{"formula": "Ni₅Si", "sg": "Cmmm", "xc": "r2SCAN meta-GGA", "largest atomic magnetic moment [Bohr magnetons]": 0.46, "net magnetization [T]": 0.35, "Fermi-level spin polarization magnitude [%]": 53, "magnetic energy difference ΔE = E_other − EFM (lowest-energy other order) [meV per magnetic atom]": 15}
{"formula": "Ti₃SiO₆", "sg": "Pca2₁", "xc": "r2SCAN+U", "ΔEf [eV per atom]": -3.05}
{"formula": "Zr₃W₂O₁₀", "sg": "P2₁/c", "xc": "HSE06 hybrid DFT", "computed lowest direct bandgap [eV]": 0.99, "mass per unit volume [g/cm3]": 7.37, "energy relative to the most stable decomposition products [meV per atom]": 50}
{"formula": "MgB2C2", "sg": "Pbcn", "xc": "the RPA on formation and cohesion (on r2SCAN's orbitals)", "RPA cohesive energy [eV per atom]": 5.58, "random-phase-approximation (RPA) formation energy [eV per atom]": -0.23}
{"formula": "LiFeAs", "sg": "P4/nmm", "xc": "DFT (PBEsol)", "shear modulus G [GPa]": 43, "Young's modulus (Y) [GPa]": 106}
{"formula": "FePd₃Si₂", "sg": "P2₁/m", "xc": "DFT (PBEsol)", "largest atomic magnetic moment [Bohr magnetons]": 1.61, "net magnetization [T]": 0.00, "Fermi-level spin polarization magnitude [%]": 0.00, "magnetic energy difference ΔE = E_other − EFM (lowest-energy other order) [meV per magnetic atom]": -10}
{"formula": "BaBi₂O₅", "sg": "Cmcm", "xc": "r2SCAN meta-GGA", "total magnetic moment per atom [μ_B/atom]": 0.00}
{"formula": "HfNbWFe₃", "sg": "R3m", "xc": "r2SCAN meta-GGA", "ΔEf [eV per atom]": -0.07}